When a surface O atom (bonded to H and Si, and to Hf of the adsorbate; 0.7 Å below the adsorbate-free surface's top heavy atom) beside the adsorbed product of the step O-H* + O-Hf(OH)3* → (O)2Hf(OH)2* + H2O (earlier: HfCl4 binds at O-H and loses Cl as HCl, then H2O replaces the grafted group's Cl with OH, releasing HCl (three times)) on a-SiO2 with OH coverage of 4.1 nm⁻² (0.69 nm⁻² coverage) is calculated with r2SCAN ΔSCF on r2SCAN+rVV10 geometries (remark: its lab check passed, but had no case like this; one small patch, and a learned potential made the glass; the surface is metastable, as it has a lower form; the product may have lower forms), the O 1s core-electron binding energy (CEBE) from the adsorbate-free substrate's vacuum level on a scale anchored to one measured line is 539.67 eV, the O 1s CLS relative to the substrate component is 1.47 eV, the initial-state component of the O 1s binding energy shift with respect to the substrate line is 1.04 eV and the final-state component of the O 1s CLS (referenced to the substrate line) is 0.43 eV.